{"compound": "Al0.67Sc0.33N (wurtzite), La content 16.7% of cation sites", "system": "(0001) film, -1% biaxial strain, one Al24Sc16La8N48 SQS", "method": "r2SCAN+rVV10", "mean Born effective charge of Al (perpendicular to c) [e]": 2.68, "mean Born effective charge of Al (along c) [e]": 2.70, "mean Born effective charge of Sc (perpendicular to c) [e]": 3.10, "mean Born effective charge of Sc (along c) [e]": 3.37, "mean Born effective charge of La (perpendicular to c) [e]": 3.92, "mean Born effective charge of La (along c) [e]": 3.93}
{"compound": "hcp cobalt", "system": "substitutional P atom", "method": "RPBE", "local moment on the solute [μB]": 0.0, "change in the total moment from the defect [μB]": -2.4}
{"compound": "GaN (wurtzite), B content 4.17% of cation sites", "system": "(0001) film, +3% biaxial strain, one Ga46B2N48 SQS", "method": "DFT-LDA", "remark": "not checked against measurements", "lattice constant a [Å]": 3.220, "lattice constant c [Å]": 5.026}
{"compound": "quartz (silica)", "space_group": "No. 154", "system": "complex of Zr replacing Si and the Si vacancy, charge -1, spin 1/2, about C1 symmetry, nucleus: Si with 4 O at 1.61 to 1.62 Å, 4.15 Å from the atom with the most spin", "method": "HSE06 hybrid DFT", "remark": "the isotropic part lacks core polarization", "principal ²⁹Si hyperfine value (smallest in size) [MHz]": -0.37, "principal ²⁹Si hyperfine value (middle in size) [MHz]": -0.39, "principal ²⁹Si hyperfine value (largest in size) [MHz]": -1.17}
{"compound": "Mo(110) (clean) vs. a-HfO2 (6.7 OH nm⁻²)", "system": "initial uptake of MoF6 with no inhibitor, at 10 Pa precursor", "method": "transition-state theory on optB88-vdW//r2SCAN+rVV10 (no better than guessing on published processes)", "remark": "r2SCAN+rVV10 missed its lab check on sticking probabilities; first steps on ideal surfaces, not a film's selectivity; one patch of a glass that a learned potential made; this approach missed its lab check on selectivity; uptake on HfO2 may be too high; uptake on Mo(110) may be too high", "log10 of the uptake rate on Mo(110) over that on HfO2 (250 °C)": 0.0, "log10 of the uptake rate on Mo(110) over that on HfO2 (400 °C)": 0.0, "log10 of the uptake rate on Mo(110) over that on HfO2 (550 °C)": 0.0}
{"compound": "gaseous CoCl2(OH2)⁺", "system": "quintet, cation of: aquadichlorocobalt", "method": "ωB97M-V//ωB97X-D3(BJ)", "remark": "the triplet is spin-contaminated, so the true gap may differ much", "electronic energy of the triplet relative to the quintet [eV]": 0.43}
{"compound": "a-In–Ga–Zn–O with cation ratio In:Ga:Zn = 5:1:3", "system": "In atom (with a share of the trapped electrons; neighbours O at 2.15, 2.26, 2.29, 2.38 and 2.65 Å; nearest metal In at 3.04 Å; 4.92 Å from the defect) at an O vacancy holding one H (charge -1; as H on metal; the missing O was bonded to 3 In and 1 Zn; nearest metals In at 1.7 Å, Zn at 2.1 Å, In at 2.5 Å, In at 2.6 Å and In at 3.4 Å)", "method": "LAK on r2SCAN geometries", "remark": "such values missed their lab check, which had only other elements; a learned potential made the glass; it may ionize in a larger cell; metals trap two of the electrons, and in HSE06 such forms are almost never as stable as charge +1", "quadrupole coupling C_Q of ¹¹⁵In [MHz]": -211, "field-gradient asymmetry η": 0.80}
{"compound": "gas-phase reaction Al(N(CH3)2)Br2 → AlBr2 + N(CH3)2", "method": "a collision-limit estimate on ωB97M(2)//PBE0-D3(BJ) with Lindemann falloff", "remark": "not checked against measurements", "log10 of an upper bound on the rate constant in s⁻¹ (300 °C, in 100 Pa of N2)": -15.7}
{"compound": "the aqueous cleavage of the Ti-N bond of Ti(OH)3-NHTi(OH)3 (a cluster model of the oxidised surface of a nitride of Ti) by acid hydrolysis with H3O⁺", "system": "3 further explicit waters, etchant at 1 mol/L, hydrolysis", "method": "B3LYP-D4/C-PCM", "remark": "this method missed its lab check; the metal has fewer neighbors than in many solids, so may react far more easily than its film; the metal may hold too few waters; ωB97M-V's barriers on metals are below measured ones; forms with a further bridge, which can be much lower, were left out", "Gibbs energy rise at 25 °C (between the two points that set ωB97M-V's barrier) [kJ/mol]": 24.6}
{"compound": "a-In–Ga–Zn–O with cation ratio In:Ga:Zn = 1:1:2", "system": "Zn atom (bonded to 4 O; 3.92 Å from the defect) at an O vacancy (charge +2; the missing O was bonded to 1 In, 1 Ga and 2 Zn; nearest metals Zn at 1.7 Å, In at 2.3 Å, Ga at 2.5 Å, Zn at 3.1 Å and Zn at 3.3 Å)", "method": "r2SCAN meta-GGA", "remark": "not checked against measurements; a learned potential made the glass; includes a lasting rearrangement of the glass; without the cell's charged background, about 0.2 eV higher per unit of positive charge; with the core hole its sign may differ", "initial-state Zn 1s binding-energy shift (relative to its element's mean in the defect-free film) [eV]": 0.18, "initial-state Zn 1s binding-energy shift (relative to the same atom without the defect) [eV]": 0.52}
{"compound": "amorphous In-Ga oxide (In:Ga = 1:5)", "system": "O atom (neighbours Ga at 1.79 Å (which has 4 O), Ga at 1.82 Å (4 O); 3.7 Å from the defect) at an O vacancy (charge +2; the missing O was bonded to 4 Ga; nearest metals Ga at 2.2 Å, Ga at 2.2 Å, Ga at 2.5 Å, Ga at 2.7 Å and Ga at 3.5 Å)", "method": "r2SCAN ΔSCF", "remark": "not checked against measurements; a learned potential made the glass; without the cell's charged background, about 0.2 eV higher per unit of positive charge", "core-level O 1s binding-energy shift (relative to its element's mean in the defect-free film) [eV]": -0.88}
{"compound": "RhAl (rhodium aluminide)", "space_group": "No. 221", "system": "randomly distributed N interstitials, c = 2.8/100 per lattice site", "method": "r2SCAN on PBEsol geometries", "density of states at the Fermi level [states/(eV atom)]": 0.28}
{"compound": "SiO2 on 4H-SiC(0001) and (000-1)", "system": "interstitial C (charge +2; 4.2 Å into the 4H-SiC from the interface at the Si face (0001) of 4H-SiC; nearest its centre are C at 0.0 Å, C at 1.2 Å and Si at 1.9 Å) in a stack", "method": "PBEsol on HSE06 geometries", "remark": "atoms' shifts narrowly missed their lab check; one small model of the interface", "initial-state C 1s binding-energy shift caused by the defect (one atom 3.2 Å from the defect's centre, the higher in value of 2 sorts there) [eV]": 1.15, "initial-state Si 2p binding-energy shift caused by the defect (mean over 2 atoms 3.2 Å from the defect's centre) [eV]": 0.74, "initial-state Si 2p binding-energy shift caused by the defect (one atom 3.4 Å from the defect's centre) [eV]": 0.74}
{"compound": "gaseous Ru(MeCp)H⁻", "system": "doublet, anion of: hydrido(methylcyclopentadienyl)ruthenium", "method": "ωB97X-D3(BJ)", "remark": "a ground state's spin is unsure", "zero-point energy [eV]": 3.183}
{"compound": "aqueous-phase rupture of the Si–O linkage in Si(OH)3-OGe(OH)3, a cluster mimicking the oxide on SiGe, by the HF2⁻ anion", "system": "explicit solvation by 3 further H2O, 1 mol dm⁻³ etchant, by an associative mechanism", "method": "r2SCAN-D4/SMD//B3LYP-D4", "remark": "this method missed its lab check", "Gibbs energy barrier at 25 °C (largest rise from the reactants or any minimum reached first) [kJ/mol]": 44.5, "log10 of the Eyring rate per bond in s⁻¹ (25 °C, 1 mol/L of etchant)": 5.0}
{"compound": "HfZrO4", "space_group": "Pc", "system": "Cu on Hf's site, net spin 3 μB at charge +2 and 4 μB at charge +1, in a metastable form at charge +2", "method": "HSE06 hybrid DFT", "remark": "the same atoms are lower as another defect; may be a broken-symmetry spin state; one charge is never the lowest (negative U); the spin is unsure; the host itself traps this carrier about as well", "transition level above valence band (+2/+1) [eV]": 0.37, "transition level below conduction band (+2/+1) [eV]": 5.25}
{"compound": "the gas-phase reaction Mo(O)Et4 → Mo(O)Et3 + Et", "method": "ωB97M(2)//PBE0-D3(BJ)", "bond dissociation enthalpy at 298 K [kJ/mol]": 152.6}
{"compound": "Σ39 (752)[-111] symmetric tilt grain boundary in diamond-cubic Si", "method": "r2SCAN meta-GGA", "remark": "not checked against measurements", "work of separation to the crystal's plain, relaxed faces [J/m²]": 2.85, "work of cleaving the perfect crystal on the boundary's planes [J/m²]": 3.48}
{"compound": "low-density a-InGaZnO4 (ρ = 5.24 g/cm³)", "system": "O atom (bonded to 2 In and 1 Zn; 3.89 Å from the defect) at an O vacancy (charge +2; the missing O was bonded to 1 In, 1 Ga and 1 Zn; nearest metals In at 2.6 Å, Zn at 2.9 Å and Zn at 3.4 Å)", "method": "HSE06 on r2SCAN geometries", "remark": "such values missed their lab check; a learned potential made the glass; includes a lasting rearrangement of the glass", "quadrupole coupling C_Q of ¹⁷O [MHz]": 4.76}
{"compound": "Ir (iridium)", "space_group": "No. 225", "system": "randomly distributed N interstitials, c = 5.8/100 per lattice site", "method": "GGA-PBEsol", "density of states at the Fermi level [states/(eV atom)]": 0.92}
{"compound": "amorphous SiBCN with 8% H (modelled as Si28B24N54C8H10)", "system": "one NH3 molecule, at one cell's lowest site, centred 1.83 Å from the nearest atom of the undisturbed glass, closest contact N to Si 1.88 Å", "method": "rev-vdW-DF2 on r2SCAN+rVV10 geometries", "remark": "not checked against measurements; the glass is a bond-switching model; bonds of the glass change; for the intact gas, which may also react with the glass; counted from a lower form of the glass", "solution energy (from the free gas, negative if bound) [eV]": -2.36}
{"compound": "Cl_Si at the Σ3 (111)[1-10] STGB in fluorite-structured NiSi2", "system": "Γ = 1/0.88 atoms/nm²", "method": "GGA-PBEsol", "remark": "not checked against measurements", "Rice-Wang change in the work of separation per solute atom (negative if embrittling) (solute at its most stable site on either fracture surface) [eV]": -1.68}
{"compound": "a-In–Ga–Zn–O with cation ratio In:Ga:Zn = 1:3:6", "system": "O atom (neighbours Ga at 1.83 Å (which has 4 O), Zn at 1.85 Å (3 O), Zn at 1.94 Å (3 O); 2.5 Å from the defect) at an O vacancy holding one H (charge +1; as H on metal; the missing O was bonded to 2 Ga and 1 Zn; nearest metals Ga at 1.8 Å, Zn at 2.3 Å, Ga at 2.3 Å, Zn at 3.1 Å and Ga at 3.1 Å)", "method": "HSE06 ΔSCF on r2SCAN geometries", "remark": "not checked against measurements; a learned potential made the glass; without the cell's charged background, about 0.2 eV higher per unit of positive charge", "core-level O 1s binding-energy shift (relative to its element's mean in the defect-free film) [eV]": 0.35}
{"compound": "bare molybdenum(110)", "system": "reaction Ru(EtCp)2 → Ru(EtCp)* + EtCp* (Ru(EtCp)2 = bis(ethylcyclopentadienyl)ruthenium) at a full inhibitor layer of ethanol (bound by EtOH → C2H5O* + ½ H2; 5.9 per nm²), less one molecule per cell,, in-plane cell area 1.54 nm²", "method": "rev-vdW-DF2//r2SCAN+rVV10", "remark": "not checked against measurements; a product has no bond to the surface, and might desorb; the reference layer relaxed to a lower form", "reaction energy (from the separated reactants to the adsorbed products) [eV]": 0.83}
{"compound": "Al7GaN8", "space_group": "No. 8", "system": "interstitial Ru atom, ordered structure, atoms exchanged with the bulk elements", "method": "r2SCAN with HSE06 band edges", "remark": "a lower state may be missing; an unsure finite-size correction; not checked against measurements", "formation energy with Fermi level in mid gap [eV]": 7.58, "most stable charge with Fermi level in mid gap [e]": 2}
{"compound": "NiAl (110) surface, bare before adsorption, with 8.7 × 10¹⁴ F atoms/cm² adsorbed", "system": "removal of one surface atom as NiF2(g), 0.92 nm² slab cell", "method": "r2SCAN+rVV10", "remark": "not checked against measurements; a rebuilt layer, which a real surface needn't reach; an upper bound", "removal energy (at the easiest site found, with any ligands taken from the surface) [eV]": 7.85}
{"compound": "gas-phase elimination of atomic chlorine from MnCl(CO)4⁺ yielding Mn(CO)4⁺", "method": "ωB97M-V//ωB97X-D3(BJ)", "remark": "not checked against measurements; far from the other functionals; a ground state's spin is unsure", "dissociation energy at 0 K [eV]": 3.23}
{"compound": "α-arsenic telluride", "system": "Zn replacing As, 4i site, CN = 6 (Te), d_avg = 2.88 Å, each μ equal to that of the pure element", "method": "HSE06 hybrid DFT", "remark": "not checked against measurements", "formation energy with Fermi level in mid gap [eV]": -0.59, "most stable charge with Fermi level in mid gap [e]": -1, "formation energy with Fermi level at valence band top (charge +1) [eV]": -0.35, "formation energy with Fermi level at valence band top (charge -1) [eV]": -0.21}
{"compound": "reaction TiCpCl3(g) + 4 SiH2I2(g) → TiSi2(s) + CpH(g) + 3/2 SiCl2(g) + 1/2 SiI2(g) + 7 HI(g)", "method": "ωB97M(2) with measured sublimation enthalpies and rev-vdW-DF2's formation energy of the solid", "remark": "the same calculation in ωB97M-V missed its lab check", "reaction enthalpy at 298 K [eV]": 7.67}
{"compound": "gaseous ZrCl2I", "system": "name: dichloroiodozirconium", "method": "CCSD(T)//ωB97X-D3(BJ)", "remark": "not checked against measurements; a ground state's spin is unsure", "adiabatic electron affinity [eV]": 1.52}
{"compound": "TiCl4 adsorbate on a clean TiO2(001) substrate (anatase phase)", "system": "coverage 0.78 per nm², reacted: split into TiCl2 (on O) and 2 × Cl (on Ti), 2 Ti-Cl bonds opened", "method": "r2SCAN+rVV10", "remark": "not checked against measurements; the real surface's reconstruction is left out; other products may be lower", "reactive adsorption energy from the gas (negative if exothermic) [eV]": -3.98}
{"compound": "reaction of HF with Si(OH)3–GeH3 (model compound for SiGe) that cleaves the Si–Ge linkage in aqueous solution", "system": "explicit solvation by 3 further H2O, 1 mol dm⁻³ etchant, by an associative mechanism", "method": "LC-ωPBE-D3(BJ)/SMD//B3LYP-D4", "remark": "this method missed its lab check", "Gibbs energy of the reactant complex relative to the separated reactants (25 °C) [kJ/mol]": 20.4, "Gibbs energy of the first transition state relative to the separated reactants (Si-F forms and 2 H transfers, 25 °C) [kJ/mol]": 54.7, "Gibbs energy of the first intermediate relative to the separated reactants (adduct, 25 °C) [kJ/mol]": 41.4, "Gibbs energy of the second transition state relative to the separated reactants (Si-Ge breaks, 25 °C) [kJ/mol]": 73.0, "Gibbs energy of the second intermediate relative to the separated reactants (with the bond broken and a new group on the center, 25 °C) [kJ/mol]": 51.4, "Gibbs energy of the product complex relative to the separated reactants (25 °C) [kJ/mol]": -84.0}